Calculated properties

| Formula | Symmetry | System | Functional | Remark | Result |
|---|---|---|---|---|---|
| Fe5Pt4Ni | P4/mmm | +1.5% uniaxial strain parallel to [001] | HSE12s | - | net magnetic moment 1.89 μB/atom |
| Mo2AuSe4 | Fd-3m | - | r2SCAN meta-GGA | not the ground state | density of states within about 0.4 eV of the Fermi level 0.417 states/eV per atom; spin polarisation near the Fermi level 86.47 %; shear modulus (Hill average) 18.28 GPa; Young's modulus (Hill average) 51.09 GPa; elastic constant C11 100.2 GPa; elastic constant C12 74.92 GPa |
| CoPd2CuSn4 | P3m1 | - | r2SCAN+rVV10 | - | formation energy -0.23 eV/atom |
| Y3ZnN | P4/mmm | - | DFT (PBEsol) | without LO-TO splitting | highest zone-center phonon frequency 338 cm-1 |
| Zn6SSe2Te3 | Amm2 | - | MS1 | doubtful: it includes the strain energy of another functional's geometry | formation energy -0.54 eV/atom |
| InGaAlSb3 | Cm | +3% strain along [001], no Poisson relaxation | MS-PBEl | - | calculated smallest direct gap 0.226 eV |
| PbZrP2O8 | C2/m | at the lattice parameters of BaZrP2O8 | DFT-LDA | doubtful | hole mass (harmonic mean over directions) 2.801 m_e |
| Ti3ZrC4 | Cmmm | - | r2SCAN meta-GGA | - | density of states within about 0.2 eV of the Fermi level 0.132 states/eV per atom |
| Cs2GeCl2At2 | I4/mmm | at the lattice parameters of Cs2SnCl2At2 | TASK | - | mean electron effective mass 0.40 m_e |
| InSbSTe2 | Cm | - | DFT (PBEsol) | - | density of states within about 0.2 eV of the Fermi level 0.474 states/eV per atom |
| Ca3ZnTaNbO9 | P3m1 | - | MACE-MPA-0 (machine-learned potential) | - | lowest optical phonon at the zone centre (negative if imaginary) -195.9 cm⁻¹ |
| Au5Ag4Bi | P3m1 | - | r2SCAN meta-GGA | - | formation energy 0.12 eV/atom |